Simulation summary

At the r2SCAN meta-GGA level, an In atom (bonded to 6 O; 3.66 Å from the defect) at interstitial H (charge -1; as H on metal; nearest metals Ga at 1.7 Å, In at 2.1 Å, Ga at 2.5 Å, Ga at 3.1 Å and Ga at 3.4 Å) in amorphous InGaO_x (In/Ga = 1/2) (remark: not checked against measurements; a learned potential made the glass; usually not the lowest form at this charge; without the cell's charged background, about 0.2 eV higher per unit of positive charge; with the core hole its sign may differ) shows an initial-state ΔBE(In 1s) vs. the In mean in the defect-free film of 0.35 eV and an initial-state contribution to the In 1s binding energy shift, referenced to the same atom with no defect present of 0.01 eV.
At the r2SCAN meta-GGA level, an In atom (bonded to 5 O; 3.98 Å from the defect) at interstitial H (charge -1; as H on metal; nearest metals In at 1.8 Å, In at 2.2 Å, Ga at 3.0 Å, Zn at 3.6 Å and In at 3.7 Å) in non-crystalline In–Ga–Zn oxide with [In]:[Ga]:[Zn] = 3:2:1 (remark: not checked against measurements; a learned potential made the glass; usually not the lowest form at this charge; includes a lasting rearrangement of the glass; without the cell's charged background, about 0.2 eV higher per unit of positive charge; with the core hole its sign may differ) shows an initial-state ΔBE(In 1s) vs. the In mean in the defect-free film of 0.04 eV and an initial-state contribution to the In 1s binding energy shift, referenced to the same atom with no defect present of 0.09 eV.
At the r2SCAN meta-GGA level, an In atom (bonded to 6 O; 2.77 Å from the defect) at interstitial H (charge -1; as a hydroxyl; nearest metals Ga at 2.3 Å, In at 2.6 Å, In at 2.8 Å, Ga at 3.0 Å and In at 3.3 Å) in amorphous InGaO_x (In/Ga = 3/1) (remark: not checked against measurements; a learned potential made the glass; the structure isn't a minimum in HSE06; it may ionize in a larger cell; metals trap two of the electrons, and in HSE06 such forms are almost never as stable as charge +1; includes a lasting rearrangement of the glass; without the cell's charged background, about 0.2 eV higher per unit of positive charge; with the core hole its sign may differ) shows an initial-state ΔBE(In 1s) vs. the In mean in the defect-free film of -0.14 eV and an initial-state contribution to the In 1s binding energy shift, referenced to the same atom with no defect present of 0.09 eV.
According to r2SCAN meta-GGA, an In atom (bonded to 5 O; 3.19 Å from the defect) at interstitial H (charge -1; as H on metal; nearest metals In at 1.9 Å, In at 2.0 Å, Zn at 2.3 Å, Zn at 2.8 Å and In at 3.2 Å) in amorphous In-Ga-Zn oxide (In:Ga:Zn = 3:1:2) (remark: not checked against measurements; a learned potential made the glass; usually not the lowest form at this charge; without the cell's charged background, about 0.2 eV higher per unit of positive charge; with the core hole its sign may differ) has an initial-state ΔBE(In 1s) vs. the In mean in the defect-free film of -0.04 eV and an initial-state contribution to the In 1s binding energy shift, referenced to the same atom with no defect present of -0.10 eV.
According to r2SCAN meta-GGA, an In atom (bonded to 5 O; 2.66 Å from the defect) at interstitial H (charge +1; as a hydroxyl; nearest metals Ga at 2.5 Å, In at 2.7 Å, Zn at 2.7 Å, Zn at 2.7 Å and Zn at 2.9 Å) in non-crystalline In–Ga–Zn oxide with [In]:[Ga]:[Zn] = 1:1:2 (remark: not checked against measurements; a learned potential made the glass; without the cell's charged background, about 0.2 eV higher per unit of positive charge; with the core hole its sign may differ) has an initial-state ΔBE(In 1s) vs. the In mean in the defect-free film of 0.42 eV and an initial-state contribution to the In 1s binding energy shift, referenced to the same atom with no defect present of 0.33 eV.
At the r2SCAN meta-GGA level, an In atom (bonded to 5 O; 2.62 Å from the defect) at interstitial H (charge -1; as a hydroxyl; nearest metals Zn at 2.3 Å, Zn at 2.3 Å, Zn at 2.6 Å, In at 2.6 Å and In at 2.6 Å) in amorphous In-Zn oxide (In:Zn = 1:5) (remark: not checked against measurements; a learned potential made the glass; metals trap two of the electrons, and in HSE06 such forms are almost never as stable as charge +1; without the cell's charged background, about 0.2 eV higher per unit of positive charge; with the core hole its sign may differ) shows an initial-state ΔBE(In 1s) vs. the In mean in the defect-free film of 0.62 eV and an initial-state contribution to the In 1s binding energy shift, referenced to the same atom with no defect present of 0.36 eV.
At the r2SCAN meta-GGA level, an In atom (bonded to 6 O; 3.40 Å from the defect) at interstitial H (charge -1; as H on metal; nearest metals Ga at 1.5 Å, In at 2.5 Å, Ga at 2.6 Å, Ga at 3.1 Å and In at 3.4 Å) in amorphous InGaO_x (In/Ga = 2/1) (remark: not checked against measurements; a learned potential made the glass; usually not the lowest form at this charge; includes a lasting rearrangement of the glass; without the cell's charged background, about 0.2 eV higher per unit of positive charge; with the core hole its sign may differ) shows an initial-state ΔBE(In 1s) vs. the In mean in the defect-free film of 0.24 eV and an initial-state contribution to the In 1s binding energy shift, referenced to the same atom with no defect present of 0.10 eV.
According to r2SCAN meta-GGA, an In atom (bonded to 6 O; 3.28 Å from the defect) at an O vacancy holding two H (charge 0; as two H on metals; the missing O was bonded to 1 In and 2 Ga; nearest metals Ga at 2.0 Å, Ga at 2.2 Å, In at 2.7 Å, In at 3.4 Å and In at 3.6 Å) in amorphous In-Ga-Zn oxide (In:Ga:Zn = 3:1:1) (remark: not checked against measurements; a learned potential made the glass; with the core hole its sign may differ) has an initial-state ΔBE(In 1s) vs. the In mean in the defect-free film of -0.16 eV and an initial-state contribution to the In 1s binding energy shift, referenced to the same atom with no defect present of 0.30 eV.
At the r2SCAN meta-GGA level, an In atom (with a share of the trapped electrons; neighbours O at 2.13, 2.20, 2.22 and 2.29 Å; nearest metal In at 2.85 Å; 2.49 Å from the defect) at interstitial H (charge -1; as a hydroxyl; nearest metals Zn at 2.5 Å, In at 2.5 Å, Zn at 2.6 Å, In at 2.7 Å and Zn at 2.7 Å) in amorphous In-Zn oxide (In:Zn = 1:3) (remark: not checked against measurements; a learned potential made the glass; it may ionize in a larger cell; metals trap two of the electrons, and in HSE06 such forms are almost never as stable as charge +1; without the cell's charged background, about 0.2 eV higher per unit of positive charge; with the core hole its sign may differ) shows an initial-state ΔBE(In 1s) vs. the In mean in the defect-free film of 0.23 eV and an initial-state contribution to the In 1s binding energy shift, referenced to the same atom with no defect present of 0.25 eV.
According to r2SCAN meta-GGA, an In atom (bonded to 5 O; 2.69 Å from the defect) at interstitial H (charge +1; as a hydroxyl; nearest metals Zn at 2.3 Å, Zn at 2.3 Å, In at 2.5 Å, In at 2.6 Å and In at 2.7 Å) in amorphous InZnO_x (In/Zn = 5/1) (remark: not checked against measurements; a learned potential made the glass; without the cell's charged background, about 0.2 eV higher per unit of positive charge; with the core hole its sign may differ) has an initial-state ΔBE(In 1s) vs. the In mean in the defect-free film of 0.10 eV and an initial-state contribution to the In 1s binding energy shift, referenced to the same atom with no defect present of 0.10 eV.
According to r2SCAN meta-GGA, an In atom (bonded to 6 O; 2.72 Å from the defect) at an O vacancy holding two H (charge +2; as one H on metal and a hydroxyl; the missing O was bonded to 3 In and 1 Zn; nearest metals Zn at 1.8 Å, In at 2.2 Å, In at 2.3 Å, In at 2.8 Å and In at 3.0 Å) in amorphous InZnO_x (In/Zn = 1/1) (remark: not checked against measurements; a learned potential made the glass; without the cell's charged background, about 0.2 eV higher per unit of positive charge; with the core hole its sign may differ) has an initial-state ΔBE(In 1s) vs. the In mean in the defect-free film of -0.19 eV and an initial-state contribution to the In 1s binding energy shift, referenced to the same atom with no defect present of 0.06 eV.
According to r2SCAN meta-GGA, an In atom (bonded to 5 O; 3.66 Å from the defect) at interstitial H (charge -1; as H on metal; nearest metals Zn at 1.6 Å, Zn at 1.7 Å, Ga at 2.5 Å, Zn at 2.5 Å and Ga at 3.0 Å) in non-crystalline In–Ga–Zn oxide with [In]:[Ga]:[Zn] = 2:1:3 (remark: not checked against measurements; a learned potential made the glass; usually not the lowest form at this charge; without the cell's charged background, about 0.2 eV higher per unit of positive charge; with the core hole its sign may differ) has an initial-state ΔBE(In 1s) vs. the In mean in the defect-free film of 0.34 eV and an initial-state contribution to the In 1s binding energy shift, referenced to the same atom with no defect present of 0.14 eV.
At the r2SCAN meta-GGA level, an In atom (bonded to 4 O; to 5 O without the defect; 2.35 Å from the defect) at an O vacancy (charge +2; the missing O was bonded to 2 In and 1 Ga; nearest metals In at 2.1 Å, In at 2.4 Å, Ga at 2.8 Å, Ga at 3.1 Å and Zn at 3.3 Å) in non-crystalline In–Ga–Zn oxide with [In]:[Ga]:[Zn] = 2:3:1 (remark: not checked against measurements; a learned potential made the glass; includes a lasting rearrangement of the glass; without the cell's charged background, about 0.2 eV higher per unit of positive charge; with the core hole its sign may differ) shows an initial-state ΔBE(In 1s) vs. the In mean in the defect-free film of 0.74 eV and an initial-state contribution to the In 1s binding energy shift, referenced to the same atom with no defect present of 0.37 eV.
According to r2SCAN meta-GGA, an In atom (bonded to 4 O; to 5 O without the defect; 2.78 Å from the defect) at an O vacancy (charge +2; the missing O was bonded to 3 In and 1 Zn; nearest metals In at 2.3 Å, Zn at 2.4 Å, In at 2.7 Å, In at 2.8 Å and In at 3.0 Å) in amorphous InZnO_x (In/Zn = 2/1) (remark: not checked against measurements; a learned potential made the glass; includes a lasting rearrangement of the glass; without the cell's charged background, about 0.2 eV higher per unit of positive charge; with the core hole its sign may differ) has an initial-state ΔBE(In 1s) vs. the In mean in the defect-free film of 0.29 eV and an initial-state contribution to the In 1s binding energy shift, referenced to the same atom with no defect present of 0.58 eV.
At the r2SCAN meta-GGA level, an In atom (with a share of the trapped electrons; neighbours O at 2.15, 2.15, 2.18, 2.21 and 2.45 Å; nearest metal In at 2.86 Å; 2.67 Å from the defect) at interstitial H (charge -1; as a hydroxyl; nearest metals In at 2.4 Å, In at 2.5 Å, In at 2.7 Å, In at 2.9 Å and In at 2.9 Å) in a-In₂O₃ (remark: not checked against measurements; a learned potential made the glass; it may ionize in a larger cell; metals trap two of the electrons, and in HSE06 such forms are almost never as stable as charge +1; includes a lasting rearrangement of the glass; without the cell's charged background, about 0.2 eV higher per unit of positive charge; with the core hole its sign may differ) shows an initial-state ΔBE(In 1s) vs. the In mean in the defect-free film of -0.02 eV and an initial-state contribution to the In 1s binding energy shift, referenced to the same atom with no defect present of 0.18 eV.
At the r2SCAN meta-GGA level, an In atom (bonded to 6 O; 3.52 Å from the defect) at interstitial H (charge +1; as a hydroxyl; nearest metals Zn at 2.4 Å, Zn at 2.5 Å, In at 2.6 Å, Ga at 2.6 Å and Ga at 2.8 Å) in non-crystalline In–Ga–Zn oxide with [In]:[Ga]:[Zn] = 4:1:1 (remark: not checked against measurements; a learned potential made the glass; without the cell's charged background, about 0.2 eV higher per unit of positive charge; with the core hole its sign may differ) shows an initial-state ΔBE(In 1s) vs. the In mean in the defect-free film of 0.47 eV and an initial-state contribution to the In 1s binding energy shift, referenced to the same atom with no defect present of 0.04 eV.
At the r2SCAN meta-GGA level, an In atom (neighbours O at 2.03, 2.12, 2.12, 2.25, 2.35 and 2.52 Å; nearest metal In at 3.09 Å) in non-crystalline In–Ga–Zn oxide with [In]:[Ga]:[Zn] = 5:1:6 (undefected host, quenched structure no. 7) (remark: not checked against measurements; a learned potential made the glass) shows an initial-state ΔBE(In 1s) vs. the In mean in the defect-free film of 0.15 eV.
According to r2SCAN meta-GGA, an In atom (bonded to 6 O; 3.88 Å from the defect) at interstitial H (charge -1; as H on metal; nearest metals Ga at 1.5 Å, In at 2.0 Å, In at 2.8 Å, Ga at 3.1 Å and In at 3.5 Å) in amorphous InGaO_x (In/Ga = 1/1) (remark: not checked against measurements; a learned potential made the glass; usually not the lowest form at this charge; without the cell's charged background, about 0.2 eV higher per unit of positive charge; with the core hole its sign may differ) has an initial-state ΔBE(In 1s) vs. the In mean in the defect-free film of -0.03 eV and an initial-state contribution to the In 1s binding energy shift, referenced to the same atom with no defect present of 0.00 eV.
According to r2SCAN meta-GGA, an In atom (neighbours O at 2.06, 2.06, 2.19 and 2.22 Å; H at 1.85 and 2.37 Å; nearest metal In at 3.12 Å; 1.85 Å from the defect) at an O vacancy holding two H (charge 0; as two H on metals; the missing O was bonded to 1 In, 1 Ga and 1 Zn; nearest metals Ga at 1.7 Å, Zn at 2.1 Å, In at 2.2 Å, Zn at 3.4 Å and Ga at 3.5 Å) in amorphous In-Ga-Zn oxide (In:Ga:Zn = 2:1:2) (remark: not checked against measurements; a learned potential made the glass; with the core hole its sign may differ) has an initial-state ΔBE(In 1s) vs. the In mean in the defect-free film of 0.10 eV and an initial-state contribution to the In 1s binding energy shift, referenced to the same atom with no defect present of 0.32 eV.
At the r2SCAN meta-GGA level, an In atom (bonded to 4 O; 3.14 Å from the defect) at interstitial H (charge -1; as a hydroxyl; nearest metals Zn at 2.6 Å, In at 2.7 Å, In at 3.0 Å, In at 3.1 Å and In at 3.1 Å) in non-crystalline In–Ga–Zn oxide with [In]:[Ga]:[Zn] = 2:1:1 (remark: not checked against measurements; a learned potential made the glass; metals trap two of the electrons, and in HSE06 such forms are almost never as stable as charge +1; includes a lasting rearrangement of the glass; without the cell's charged background, about 0.2 eV higher per unit of positive charge; with the core hole its sign may differ) shows an initial-state ΔBE(In 1s) vs. the In mean in the defect-free film of 0.47 eV and an initial-state contribution to the In 1s binding energy shift, referenced to the same atom with no defect present of 0.02 eV.
According to r2SCAN meta-GGA, an In atom (with a share of the trapped electrons; neighbours O at 2.12, 2.18, 2.25 and 2.41 Å; nearest metal In at 2.84 Å; 1.97 Å from the defect) at an O vacancy with one H 2.5 Å away (charge -1; as H on metal; the missing O was bonded to 4 In; the metals nearest to the vacant site are In at 1.9 Å, In at 2.0 Å, In at 2.5 Å, In at 2.7 Å and Ga at 3.6 Å) in amorphous InGaZnO4 of low density (5.53 g/cm³) (remark: not checked against measurements; a learned potential made the glass; metals trap two of the electrons, and in HSE06 such forms are almost never as stable as charge +1; includes a lasting rearrangement of the glass; without the cell's charged background, about 0.2 eV higher per unit of positive charge; with the core hole its sign may differ) has an initial-state ΔBE(In 1s) vs. the In mean in the defect-free film of 0.18 eV and an initial-state contribution to the In 1s binding energy shift, referenced to the same atom with no defect present of -0.04 eV.
At the r2SCAN meta-GGA level, an In atom (bonded to 5 O; 2.84 Å from the defect) at an O vacancy (charge 0; the missing O was bonded to 3 In and 1 Zn; nearest metals Zn at 1.7 Å, In at 2.0 Å, In at 2.2 Å, In at 2.8 Å and Zn at 3.0 Å) in non-crystalline In–Ga–Zn oxide with [In]:[Ga]:[Zn] = 5:1:3 (remark: not checked against measurements; a learned potential made the glass; it may ionize in a larger cell; with the core hole its sign may differ) shows an initial-state ΔBE(In 1s) vs. the In mean in the defect-free film of 0.17 eV and an initial-state contribution to the In 1s binding energy shift, referenced to the same atom with no defect present of 0.10 eV.
At the r2SCAN meta-GGA level, an In atom (bonded to 5 O; to 6 O without the defect; 2.36 Å from the defect) at an O vacancy (charge +2; the missing O was bonded to 1 In, 2 Ga and 1 Zn; nearest metals In at 2.4 Å, Ga at 2.5 Å, Zn at 2.7 Å, Ga at 2.8 Å and Zn at 3.2 Å) in non-crystalline In–Ga–Zn oxide with [In]:[Ga]:[Zn] = 1:4:1 (remark: not checked against measurements; a learned potential made the glass; includes a lasting rearrangement of the glass; without the cell's charged background, about 0.2 eV higher per unit of positive charge; with the core hole its sign may differ) shows an initial-state ΔBE(In 1s) vs. the In mean in the defect-free film of 0.29 eV and an initial-state contribution to the In 1s binding energy shift, referenced to the same atom with no defect present of 0.32 eV.
At the r2SCAN meta-GGA level, an In atom (bonded to 6 O; to 5 O without the defect; 3.76 Å from the defect) at interstitial H (charge -1; as H on metal; nearest metals Zn at 1.8 Å, In at 1.9 Å, In at 2.9 Å, In at 3.3 Å and In at 3.4 Å) in non-crystalline In–Ga–Zn oxide with [In]:[Ga]:[Zn] = 10:1:1 (remark: not checked against measurements; a learned potential made the glass; the structure isn't a minimum in HSE06; usually not the lowest form at this charge; without the cell's charged background, about 0.2 eV higher per unit of positive charge; with the core hole its sign may differ) shows an initial-state ΔBE(In 1s) vs. the In mean in the defect-free film of 0.40 eV and an initial-state contribution to the In 1s binding energy shift, referenced to the same atom with no defect present of 0.01 eV.
According to r2SCAN meta-GGA, an In atom (bonded to 6 O; 3.89 Å from the defect) at interstitial H (charge -1; as H on metal; nearest metals Zn at 1.6 Å, Zn at 1.7 Å, Zn at 3.2 Å, Zn at 3.2 Å and Zn at 3.2 Å) in amorphous InZnO_x (In/Zn = 1/2) (remark: not checked against measurements; a learned potential made the glass; usually not the lowest form at this charge; without the cell's charged background, about 0.2 eV higher per unit of positive charge; with the core hole its sign may differ) has an initial-state ΔBE(In 1s) vs. the In mean in the defect-free film of -0.25 eV and an initial-state contribution to the In 1s binding energy shift, referenced to the same atom with no defect present of 0.02 eV.